Calculated properties

When cleavage on the (110) plane of BaSnO3 in Pm-3m (cubic perovskite structure, a cut that shares one atomic plane's atoms between the two sides, with O outermost on both sides) is calculated with r²SCAN (remark: this cut was chosen for its relaxed work, and a flat one may break fewer bonds), the broken-bond density is 33.1 per nm².

We ran r²SCAN on cleavage on the (10-10) plane of Ti2AlC in P63/mmc (MAX-phase structure, a corrugated cut whose sides interlock by 0.88 Å, with Al outermost on both sides) (remark: this cut was chosen for its relaxed work, and a flat one may break fewer bonds) and found that its broken-bond density is 28.6 per nm².

When brittle cleavage parallel to the (11-20) crystallographic plane of Co in P63/mmc, hexagonal (interlayer spacing 1.23 Å at the cleavage plane) is calculated with PBEsol, the broken-bond density is 71.0 per nm² and the elastic stiffness C′_33 (x′_3 along the plane normal) is 417 GPa.